Computed values

crystal	symmetry	theory	remark	theoretical energy gap [eV]
MgRb<sub>2</sub>BrCl<sub>3</sub>	Immm	hybrid DFT (HSE06)	-	5.8
InLiSeS	I2<sub>1</sub>2<sub>1</sub>2<sub>1</sub>	hybrid DFT (HSE06)	-	2.9
Dy3SbO3	C2/m	hybrid DFT (HSE06)	4f levels left out	0.9
LaSn3Se6	P21/m	hybrid DFT (HSE06)	-	0.0
KAsSeO<sub>6</sub>	P312	hybrid DFT (HSE06)	-	4.8
Ga<sub>3</sub>FeV<sub>12</sub>	Pmmm	DFT (r2SCAN)	-	0.0
NpMgCa<sub>2</sub>O<sub>6</sub>	P2<sub>1</sub>/c	r2SCAN+U	-	3.0
SnCrNaF<sub>6</sub>	P-31c	hybrid DFT (HSE06)	-	4.4
Sn<sub>2</sub>Ba<sub>3</sub>O<sub>7</sub>	Cmmm	hybrid DFT (HSE06)	-	3.5
Zn<sub>6</sub>Mg<sub>2</sub>Ba	Immm	DFT (r2SCAN)	-	0.0
FeCeSrBaO<sub>6</sub>	F-43m	hybrid DFT (HSE06)	-	0.0
Rh<sub>2</sub>Ni	P4/nmm	hybrid DFT (HSE06)	-	0.0